r2SCAN+rVV10 gives the reaction Ir(MeCp)(chd) → C12H14Ir* + H* (by C-H scission; Ir(MeCp)(chd) = (1,3-cyclohexadiene)(methylcyclopentadienyl)iridium) on bare (0001) face of ruthenium (surface cell area 1.01 nm²) (remark: this method missed its lab check on barriers; a higher saddle may lie on the way; crowded by its periodic images; the adsorbed molecule has a nearly broken bond) an Ea from the adsorbed state of 1.14 eV.
r2SCAN+rVV10 predicts that the reaction N-H* + RuCp2 → N-Ru(C5H5)* + CpH (RuCp2 = bis(cyclopentadienyl)ruthenium) on TiN(111):NH (one NH in each N site of the next layer to grow) (surface cell area 0.93 nm²) (remark: this method missed its lab check on barriers) has an Ea from the adsorbed state of 3.16 eV and a transition-state energy referenced to the reactants at infinite separation of 2.50 eV.
ωB97M-V//r2SCAN+rVV10 gives the reaction C3H7O* + H2O → iPrOH + OH* at a full inhibitor layer of isopropanol (bound by iPrOH + OH* → C3H7O* + H2O; 5.0 per nm²) on a-HfO2 slab with 6.7 surface OH per nm² (surface cell area 1.19 nm²) (remark: r2SCAN+rVV10 missed its lab check on layers' densities and losses; an unconfirmed saddle; one patch of a glass that a learned potential made; the top comes before the co-reactant splits) an Ea from the adsorbed state of 0.79 eV and a transition-state energy referenced to the reactants at infinite separation of -0.02 eV.
optB88-vdW//r2SCAN+rVV10 predicts that the reaction O-H* + MoCl5 → O-MoCl4* + HCl on OH/H-terminated Si0.5Ge0.5(100) (Si-OH and Ge-H on every dimer, alternating from side to side along the row) (surface cell area 1.22 nm²) (remark: r2SCAN+rVV10 missed its lab check on barriers; one random arrangement of the alloy) has an Ea from the adsorbed state of 0.69 eV and a transition-state energy referenced to the reactants at infinite separation of -1.00 eV.
ωB97M-V//r2SCAN+rVV10 predicts that the reaction Mo(CO)2(NO)* + H2 → Mo(CO)(NO)(H2)* + CO on amorphous SiO2 with 4.1 OH per nm², carrying the product of O-H* + Mo(MeCp)(CO)2(NO) → O-Mo(CO)2(NO)* + MeCpH (1.45 nm² cell) (remark: not checked against measurements; one patch of a glass that a learned potential made; the saddle may be that of another motion; the slab has a lower form) has an Ea from the adsorbed state of 1.22 eV and a transition-state energy referenced to the reactants at infinite separation of 0.88 eV.
HSE06-D3(BJ)//r2SCAN+rVV10 gives the reaction MoOCl(μ-O)* + H2 → MoHO(μ-O)* + HCl on Si(100)-(2×1), with one H on each dimer atom, carrying the product of Si-H* + MoO2Cl2 → Si-MoO2Cl* + HCl (with one of its O inserted into a bond of the surface) (surface cell area 1.18 nm²) (remark: not checked against measurements; a barrierless path may exist; a lower path may exist; a spin crossing wasn't calculated; the precursor's own reaction is doubtful) an Ea from the adsorbed state of 1.36 eV.
rev-vdW-DF2//r2SCAN+rVV10 gives the reaction N-H* + Cu(dmap)2 → N-Cu(dmap)* + Hdmap (Cu(dmap)2 = bis(1-dimethylamino-2-propoxo)copper) on amorphous Si3N4 with 4.3×10¹⁴ cm⁻² NH2 and 4.3×10¹⁴ cm⁻² NH (surface cell area 2.33 nm²) (remark: r2SCAN+rVV10 missed its lab check on barriers; its edge-sharing tetrahedra may be unusually reactive; one patch of a glass that a learned potential made; the slab has a lower form) an Ea from the adsorbed state of 0.77 eV and a transition-state energy referenced to the reactants at infinite separation of -0.39 eV.
rev-vdW-DF2//r2SCAN+rVV10 predicts that the reaction [C4H9S]* + Cu(hfac)2 → hfac* + [C4H9S]Cu(hfac) (Cu(hfac)2 = bis(hexafluoroacetylacetonato)copper) at a full inhibitor layer of butanethiol (bound by BuSH → C4H9S* + ½ H2; 6.1 per nm²), less one molecule per cell, on bare (111) face of copper (surface cell area 1.48 nm²) (remark: not checked against measurements; a surface atom is drawn up, over an unknown barrier; from a constrained structure, not a true saddle; the adsorbed precursor is ionized, so this holds only at about one per cell) has an Ea from the adsorbed state of 2.52 eV.